Computed values

crystal, case, functional, remark, chain tilt θ_t away from the perpendicular to the surface [degrees]
pristine (0001) facet of Co, "ordered monolayer of the carboxylic acid C13H26O2 (R-COOH → RCOO* + ½ H2, R = dodecyl), packing density 4.76 molecules/nm², 1 per supercell", rev-vdW-DF2, this kind of calculation missed its lab check; such tilts were far too large, 34
pristine (100) facet of Cu, "ordered monolayer of the thiol C11H24S (R-SH → RS* + ½ H2, R = undecyl), packing density 3.94 molecules/nm², 1 per supercell", rev-vdW-DF2, this kind of calculation missed its lab check; without the metal adatoms that real thiolates bind; such tilts were far too large, 48
bare m-HfO2(-111) surface, "ordered monolayer of the thiol C11H24S (R-SH → RS* + H*, R = undecyl, H* on a surface anion), packing density 2.29 molecules/nm², 1 per supercell", rev-vdW-DF2, this kind of calculation missed its lab check; such tilts were far too large, 67
bare monoclinic ZrO2(-111), "ordered monolayer of the thiol C18H38S (R-SH → RS* + H*, R = octadecyl, H* on a surface anion), 2.25 molecules per nm², 1 per cell", rev-vdW-DF2, this kind of calculation missed its lab check; such tilts were far too large, 66
pristine (110) facet of Mo, "ordered monolayer of the thiol C4H10S (R-SH → RS* + ½ H2, R = butyl), packing density 4.77 molecules/nm², 1 per supercell", rev-vdW-DF2, this kind of calculation missed its lab check; such tilts were far too large, 42
alpha-phase Al2O3 with a clean exposed (0001) plane, "ordered monolayer of the thiol C11H24S (R-SH → RS* + H*, R = undecyl, H* on a surface anion), packing density 5.11 molecules/nm², 1 per supercell", rev-vdW-DF2, this kind of calculation missed its lab check; such tilts were far too large, 25
pristine (110) facet of W, "ordered monolayer of the alcohol C8H18O (R-OH → RO* + ½ H2, R = octyl), packing density 4.72 molecules/nm², 1 per supercell", rev-vdW-DF2, this kind of calculation missed its lab check; such tilts were far too large, 34
bare (101) surface of anatase TiO2, "ordered monolayer of the thiol C6H6S (R-SH → RS* + H*, R = phenyl, H* on a surface anion), packing density 2.58 molecules/nm², 1 per supercell", rev-vdW-DF2, "this kind of calculation missed its lab check; such tilts were far too large; protons moved, so the layer isn't quite the equation's product", 72